First-principles data

Formula, Symmetry, Case, Theory, Remark, "Pairing energy ((Mg(Al)–Sr(La))⁻² formed from Mg(Al)⁻¹ + Sr(La)⁻¹, positive if bound) [eV]"
rhombohedral LaAlO3, R-3c, Mg on Al's site next to Sr on La's site, PBE0, a level of Mg_Al–Sr_La may be missing, -0.13